Formula; Space group; Case; Method; Remark; Result
Rh; Fm-3m; Cd on Rh's site at the top of the slip by 1/6[11-2] on (111); RPBE on r2SCAN geometries; not checked against measurements; segregation energy at the site closest to the fault plane (negative = bound) -0.192 eV
GaAs; F-43m, no. 216; Y substituting for Ga at the (110) antiphase boundary, after sliding sideways from the ideal structure, charge 0; r2SCAN (VASP); "not checked against measurements; the reference site may not be converged"; "segregation energy at the site closest to the fault plane (negative = bound) 0.680 eV; minimum segregation energy among sites near the fault, negative if attractive -0.180 eV"
Ru; Fm-3m, no. 225; Nb replacing Ru at the coherent twin interface with (111) twin plane; PBEsol on r2SCAN geometries; not checked against measurements; "segregation energy at the site closest to the fault plane (negative = bound) 0.058 eV; minimum segregation energy among sites near the fault, negative if attractive -0.061 eV"
CoSi(100) slab with one O atom substituted at the Si site 3.0 Å below its Co/Si-terminated surface; -; O relaxes off the site; RPBE on rescaled rev-vdW-DF2 geometries; the same calculation in rev-vdW-DF2 missed its lab check on pure metals; seg. energy (ref. like site at depth 4.4 Å, negative favors this site) -0.47 eV
Ir; Fm-3m, no. 225; molybdenum on the iridium sublattice at the γ_us configuration for (111) slip by 1/6[11-2]; RPBE on r2SCAN geometries; not checked against measurements; "segregation energy at the site closest to the fault plane (negative = bound) 0.058 eV; minimum segregation energy among sites near the fault, negative if attractive -0.144 eV"
Al-terminated NiAl(100) with one Ni atom 1.4 Å below the surface replaced by Cl; -; -; RPBE on rescaled rev-vdW-DF2 geometries; "the same calculation in rev-vdW-DF2 missed its lab check on pure metals; metastable, as the impurity lies over 1 eV lower away from the site"; seg. energy (ref. like site at depth 4.3 Å, negative favors this site) -0.35 eV
GaN; P63mc, no. 186; Sb substituting for N at a prismatic stacking fault (PSF) on (11-20), with a shift of 1/2[1-101], charge 0; PBEsol on r2SCAN geometries; not checked against measurements; segregation energy at the site closest to the fault plane (negative = bound) -1.012 eV
InP; F-43m, no. 216; Si substituting for In at the (110) antiphase boundary, after sliding sideways from the ideal structure, charge +1; r²SCAN; "not checked against measurements; the reference site may not be converged"; segregation energy at the site closest to the fault plane (negative = bound) -0.143 eV